Simulation summary

(101) face of alpha-cristobalite SiO2 carrying 4.9 hydroxyls per square nanometre as single silanols, C atom (in C6H14NSi; bonded to 3 H and Si; one of 2 alike) of the adsorbed product of the step O-H* + SiMe3(NC4H8) → O-SiMe2(NC4H8)* + CH4, surface coverage 0.61 nm⁻² by PBEsol ΔSCF on r2SCAN+rVV10 geometries (remark: not checked against measurements; the product may have lower forms) => core-level C 1s binding-energy shift (relative to C bonded to 3 H and Si in gaseous SiMe3(NC4H8)) 0.31 eV
bare β-Si3N4 (10-10) surface, C atom (in C6H6N; bonded to N and 2 C) of reacted aniline (split into C6H6N (on Si) and H (on N)), surface coverage 0.76 nm⁻² by PBEsol ΔSCF on r2SCAN+rVV10 geometries (remark: not checked against measurements; other products may be lower; less sure, as electrons probably drifted into a level that the hole pulls down) => core-level C 1s binding-energy shift (relative to C bonded to N and 2 C in gaseous aniline) 0.88 eV
clean α-Al2O3(0001), C atom (bonded to 3 F and C; one of 2 alike) of intact adsorbed hexafluoroacetylacetone (enol), surface coverage 0.73 nm⁻² by PBEsol ΔSCF on r2SCAN+rVV10 geometries (remark: not checked against measurements; at best metastable, as a reacted form is lower; a bond of the surface opens; less sure, as electrons probably drifted into a level that the hole pulls down) => core-level C 1s binding-energy shift (relative to C bonded to 3 F and C in gaseous Hhfac, a mean over 2 such atoms) -0.99 eV
fluorinated monoclinic HfO2(001), with 7.6 bridging F per nm², C atom (bonded to H, 2 C and Ru, and to Hf of the surface) of intact adsorbed Ru(EtCp)2, coverage 0.95 per nm² by PBEsol ΔSCF on r2SCAN+rVV10 geometries (remark: not checked against measurements; one of several forms of this termination; the surface is metastable, as it has a lower form) => core-level C 1s binding-energy shift (relative to C bonded to H, 2 C and Ru in gaseous Ru(EtCp)2, 1.43, 1.43 and 2.18 Å from its heavy neighbours) -0.16 eV